Calculated properties

amorphous InGaZnO4 (cooled at 270 K/ps), In atom (bonded to 5 O; 3.99 Å from the defect) at an O vacancy (charge 0; the missing O was bonded to 2 In and 1 Zn; nearest metals Zn at 1.7 Å, In at 1.8 Å, In at 2.3 Å, Ga at 3.2 Å and Ga at 3.2 Å)
functional: r2SCAN
remark: such values missed their lab check, which had only other elements; a learned potential made the glass
quadrupole coupling C_Q of ¹¹⁵In: 202 MHz
field-gradient asymmetry η: 0.69